Task: estimate the r²SCAN ΔSCF on r²SCAN+rVV10 geometries result for a surface Al atom (bonded to 9 Al, and to Zr of the adsorbate; 0.1 Å above the adsorbate-free surface's top heavy atom; one of 2 alike) beside intact adsorbed Zr(NMe2)4 on bare (111)-oriented aluminum surface (adsorption density 0.91 nm⁻²) (remark: its lab check passed, but had no case like this).
Answer: core-level Al 2p3/2 binding energy (from the Fermi level, calibrated to one measured line) 72.42 eV, core-level Al 2p3/2 binding-energy shift (relative to the substrate's own line) -0.23 eV, initial-state part of the Al 2p3/2 shift (relative to the substrate's own line) -0.20 eV and final-state (screening) part of the Al 2p3/2 shift (relative to the substrate's own line) -0.03 eV

Q: What does rev-vdW-DF2 give for the reaction Ru(C6H6)(chd)* → Ru(cyclo[CCHCHCHCHCH])(chd)* + H* on Ru(10-15) (chd: 1,3-cyclohexadiene) (remark: this method missed its lab check; an adsorbate's ring lies on the surface, and has nearly left its metal)?
A: The activation barrier from the adsorbed reactant is 0.24 eV.

Q: What does HSE06-D3(BJ)//r²SCAN+rVV10 give for the reaction Zn* + F* + Hacnac(g) → Zn(acnac)* + HF(g) (acnac = 4-iminopent-2-en-2-olate) at a top Zn atom (originally bonded to 5 F) on (110) ZnF$_2$ surface (A = 1.65 nm² per surface cell) (remark: not checked against measurements)?
A: The reaction energy of the ligand's uptake is -0.60 eV.

Task: estimate the DD-PBE0 on HSE06 geometries result for interstitial Mo in alpha-Al2O3 (space group R-3c) (charge +1, spin 1/2, about Ci symmetry, nucleus: O with 4 Al at 1.88 to 2.14 Å and 1 Mo at 2.12 Å, 2.12 Å from the atom with the most spin, mean of 2 alike).
Answer: isotropic ¹⁷O hyperfine coupling a 1.52 MHz, axial ¹⁷O hyperfine coupling b (A∥ = a + 2b) -3.87 MHz, quadrupole coupling eQVzz/h of ¹⁷O 1.67 MHz and net spin on the atom (in its Voronoi cell) 0.034 electrons

Task: estimate the r²SCAN+rVV10 result for the band of the rock of CH3 bonded to Si (mixed with the antisymmetric Si-C stretch of CH3 bonded to Si; motion of the slab's own bonds; the 3rd highest in wavenumber of 3 such; 2 modes per cell) at the reacting site before the step O-SiMe3* + SiH2(NEt2)2 → O-SiH2(NEt2)* + SiMe3(NEt2) (earlier: SiMe3(NMe2) binds at O-H and loses NMe2 as HNMe2) on Q³ α-cristobalite SiO$_2$(101) surface (4.9 SiOH nm⁻²) (A$_{cell}$ = 1.6 nm²) (remark: less sure, as it couples to atoms that were held).
Answer: share of the named motion in the band 51 %

Task: estimate the ωB97X-D3(BJ) result for the reactant complex of the gas-phase abstraction Al(CH3CH(CH3)O)(CH3)2 + CF3 → Al(CH3CH(CH3)O)(CH2)(CH3) + CHF3 (in the doublet electronic state).
Answer: C-H distance (bond that the reaction breaks) 1.10 Å, C-H Mayer bond order (bond that the reaction breaks) 0.93, C-H distance (bond that the reaction forms) 3.38 Å and C-H Mayer bond order (bond that the reaction forms) 0.00

Q: What does r²SCAN with half a core hole give for an O atom (neighbours Ga at 1.83 Å (which has 4 O), Zn at 2.13 Å (6 O), In at 2.23 Å (5 O), In at 2.29 Å (6 O)) in amorphous oxide with a metal composition of In:Ga:Zn = 3:2:1 (non-defective cell, melt-quench realization 5, spectrum broadened by 1 eV, photon energies calibrated using the experimental ZnO peak) (remark: such values missed their lab check; a learned potential made the glass)?
A: The onset of the O K-edge absorption (where the cross-section reaches 0.25 Mb) is 531.95 eV, the centroid of the O K-edge absorption (over 528 to 548 eV) is 538.59 eV, the peak energy of the O K-edge absorption (1st of 2 peaks) is 535.1 eV and the peak energy of the O K-edge absorption (2nd of 2 peaks) is 536.6 eV.

Q: What does RPBE//rev-vdW-DF2 give for the elementary step SiF$_2$N(CH$_3$)$_2$* → N(CH$_3$)$_2$* + SiF$_2$* on CoSi$_2$(110) with mixed Co/Si termination (remark: the saddle has no imaginary mode on a rigid slab)?
A: The activation barrier from the adsorbed reactant is 0.69 eV.

Q: What does DFT-HSE06 give for Nb-site vanadium in B-Nb$_2$O$_5$ (space group C2/c, no. 15)?
A: The distance from the V atom to its nearest neighbour, O (charge -2) is 1.90 Å and the displacement of the V atom from the lattice site (charge -2) is 0.17 Å.

Q: What does r²SCAN on r²SCAN+rVV10 geometries give for the O_i at the 180° (100) domain wall of polar Pca2₁ Hf$_{0.5}$Zr$_{0.5}$O$_2$ (tetragonal distortion reversed and polar layers not offset, cation ordering in planes alternating along c, charge -2, defect at fractional (0, 0, 0.5) of the non-polar parent cell, areal density one defect per 51 Å² of wall) (remark: not checked against measurements; uncorrected for its images' field, which can attract the wall)?
A: The size of its energy difference between the two domains is 0.012 eV.

Task: estimate the DD-PBE0 on HSE06 geometries result for Al-site Os in AlN (charge +3, spin 1, about C3v symmetry, nucleus: Al with 4 N at 1.84 to 2.03 Å, 3.1 Å from the atom with the most spin, mean of 3 alike).
Answer: quadrupole coupling eQVzz/h of ²⁷Al 15.2 MHz and net spin on the atom (in its Voronoi cell) 0.013 electrons

Q: What does LAK ΔSCF on r²SCAN geometries give for a Ga atom (neighbours O at 1.80, 1.92 and 1.92 Å; H at 1.55 Å; nearest metal Ga at 2.85 Å; 1.55 Å from the defect) at an O vacancy holding one H (charge -1; as H on metal; the missing O was bonded to 2 In and 1 Ga; nearest metals In at 1.9 Å, In at 1.9 Å, Ga at 1.9 Å, In at 3.3 Å and Ga at 3.5 Å) in amorphous oxide of In and Ga in the atomic ratio 1:2 (remark: not checked against measurements; a learned potential made the glass; metals trap two of the electrons, and in HSE06 such forms are almost never as stable as charge +1; without the cell's charged background, about 0.2 eV higher per unit of positive charge)?
A: The core-level Ga 2p binding-energy shift (relative to its element's mean in the defect-free film) is -0.02 eV.

Q: What does RPBE//rev-vdW-DF2 give for the ZrI$_2$–I bond-breaking step ZrI$_3$* → ZrI$_2$* + I* on Al-terminated D023-ZrAl$_3$(110) (remark: this method puts whole depositions too far uphill)?
A: The reaction energy (each species adsorbed separately) is -0.46 eV.

Task: estimate the rev-vdW-DF2 result for the band of the antisymmetric Ge-Si stretch of SiH bonded to two Ge and Si (mixed with the motion of the slab's own bonds; one mode per cell) at the reacting site after the step SiH2* → SiH* + H* (bridging neighbouring atoms of two dimers in one row (Ge and Ge)) on otherwise clean Si(001)-2×1, with its top layer of Ge (2.4 nm² cell) (remark: the product may have lower forms).
Answer: mean length of the stretching bonds 2.422 Å

Task: estimate the DD-PBE0 on HSE06 geometries result for Hf-site Rh in HfZrO$_4$ (space group Pc, no. 7) (polar orthorhombic phase, Hf and Zr in alternate (001) planes, charge +1, spin 1, about C1 symmetry, nucleus: Zr with 7 O at 2.06 to 2.28 Å, 3.64 Å from the atom with the most spin) (remark: not checked against measurements; the sign means little, as η is near 1).
Answer: quadrupole coupling eQVzz/h of ⁹¹Zr 16.1 MHz

Q: What does DFT-HSE06 give for a defect pair of Zn-site Li and In-site W in monoclinic InGaZnO$_4$ (space group P2/m, no. 10) (Ga and Zn ordered in rows, charge +1, spin 1/2, on the In site with 6 O at a mean 2.19 Å, about C1 symmetry, nucleus: Ga with 5 O at 1.84 to 2.11 Å, 3.6 Å from the atom with the most spin) (remark: sensitive to the k-mesh; the isotropic part lacks core polarization)?
A: The principal ⁶⁹Ga hyperfine value (smallest in size) is 25.2 MHz, the principal ⁶⁹Ga hyperfine value (middle in size) is 25.4 MHz and the principal ⁶⁹Ga hyperfine value (largest in size) is 29.7 MHz.